Simulation summary

## Ti₃Co₂Cu₂ (I4/mmm, No. 139), at 3 GPa
EAM (force field) results
volume: 13.7 Å³ per atom

## RhCo2Ni (Pmm2), +1.5% biaxial strain in the (001) plane
DFT (LDA) results
volume: 11.3 Å³ per atom

## Sn₃Zn₂CdS₃Se₃ (Cm, No. 8)
DFT-HSE06 results
volume: 27.5 Å³ per atom

## W₂Ir₄CuNi (P4/nmm, No. 129), +3% biaxial strain in the (001) plane
PET-OMAD-S (machine-learned potential) results
volume: 14.0 Å³ per atom

## LuCu6N8 (Fm-3m)
SevenNet-l3i5 (machine-learned potential) results
volume: 13.5 Å³ per atom

## PdAgZnIn (F4̄3m, No. 216)
PET-OMat-S (machine-learned potential) results
volume: 17.2 Å³ per atom

## Rh₂RuAl₄ (R3m, No. 160), -1% biaxial strain in the (0001) plane
PET-OMat-S (machine-learned potential) results
volume: 14.5 Å³ per atom

## Sc₂AlCo₃ (R3̄m, No. 166)
SevenNet-l3i5 (machine-learned potential) results
volume: 14.3 Å³ per atom

## TaCu (Pm-3m)
mBEEF results
volume: 14.5 Å³ per atom

## VNbGe₂ (P6̄m2, No. 187), at 5 GPa
DFT-r2SCAN results
volume: 17.0 Å³ per atom

## LiFeBr₂I₂ (C2, No. 5), -1.5% biaxial strain in the (001) plane
SevenNet-0 (machine-learned potential) results
volume: 37.0 Å³ per atom

## CrSeBr (C2/m, No. 12), spins parallel
r²SCAN+rVV10 results
volume: 23.3 Å³ per atom